Formula, System, Theory, Result
gaseous Te(OH)(OtBu), name: (tert-butoxo)(hydroxo)tellurium, ωB97X-D3(BJ), net Hirshfeld charge on the Te atom 0.30 e; Hirshfeld (stockholder) charge of coordinated OH -0.15 e; Hirshfeld charge of the tert-butoxy group -0.15 e
gaseous Te(NEt2)(OH), name: (diethylamido)(hydroxo)tellurium, ωB97X-D3(BJ), net Hirshfeld charge on the Te atom 0.26 e; total Hirshfeld charge of the N(C2H5)2 fragment -0.08 e; Hirshfeld (stockholder) charge of coordinated OH -0.18 e